Calculated properties

Formula	Space group	System	Functional	Remark	Result
m-HfO2	-	Sn_Hf defect, +1 charge state, S = 1/2, symmetry close to C1	PBEsol on HSE06 geometries	-	net spin on all the Hf atoms -0.05 electrons; net spin on all the O atoms 1.05 electrons; net spin on all the Sn atoms 0.00 electrons
zircon-type HfSiO4	-	V_Si defect, Q = -3, S = 1/2, point group ~Cs	PBEsol on HSE06 geometries	this charge is never the stable one	net spin on all the Hf atoms -0.01 electrons; net spin on all the O atoms 0.99 electrons; net spin on all the Si atoms 0.01 electrons
HfZrO4	Pc	Ti on Hf's site, polar orthorhombic phase, Hf and Zr in alternate (001) planes, charge -1, spin 1/2, about C1 symmetry	PBEsol on HSE06 geometries	-	net spin on all the Hf atoms 0.01 electrons; net spin on all the O atoms 0.10 electrons; net spin on all the Ti atoms 0.82 electrons; net spin on all the Zr atoms 0.06 electrons